{"compound": "clean (001)-oriented monoclinic HfO2 surface", "system": "surface O atom (bonded to 4 Hf; 2.8 Å below the adsorbate-free surface's top heavy atom) beside reacted SiH(NMe2)3 (split into C4H13N2Si (on Hf and O) and C2H6N (on Hf)), surface coverage 0.95 nm⁻²", "method": "PBEsol ΔSCF on r²SCAN+rVV10 geometries", "remark": "its lab check passed, but had no case like this; the surface is metastable, as it has a lower form; other products may be lower", "binding energy E_b of the oxygen 1s level with respect to the vacuum level of the surface without adsorbates (calibrated to one measured line) [eV]": 536.20, "ΔE_B(O 1s) relative to the substrate line [eV]": 0.02}
{"compound": "chlorine-passivated α-Al2O3(0001), 5.1 terminal Cl + 5.1 bridging OH per nm²", "system": "surface O atom (bonded to 3 Al, and to Al of the adsorbate; 2.6 Å below the adsorbate-free surface's top heavy atom; one of 2 alike) beside the adsorbed product of the step O-H* + AlMe2(OiPr) → O-AlMe(OiPr)* + CH4, surface coverage 0.73 nm⁻²", "method": "r²SCAN ΔSCF on r²SCAN+rVV10 geometries", "remark": "its lab check passed, but had no case like this; the product may have lower forms", "binding energy E_b of the oxygen 1s level with respect to the vacuum level of the surface without adsorbates (calibrated to one measured line) [eV]": 538.75, "ΔE_B(O 1s) relative to the substrate line [eV]": 0.63, "ΔBE_initial(O 1s) vs. substrate peak [eV]": 0.67, "O 1s XPS shift due to final-state effects, measured from the substrate's own peak [eV]": -0.04}
{"compound": "α-cristobalite SiO2(101) with 4.9 single silanols per nm²", "system": "O atom (in CH3AlClO3; bonded to O and C; accepting an H bond from O) of the adsorbed product of the step O-AlMeCl* + O3 → O-AlCl(CH2-OOOH)* (earlier: AlMe2Cl monomer binds at O-H and loses Me as CH4), coverage 0.61 per nm²", "method": "HSE06 ΔSCF on r²SCAN+rVV10 geometries", "remark": "its lab check passed, but had no case like this; the product may have lower forms", "binding energy E_b of the oxygen 1s level with respect to the vacuum level of the surface without adsorbates (calibrated to one measured line) [eV]": 539.98, "ΔE_B(O 1s) relative to the substrate line [eV]": 2.03}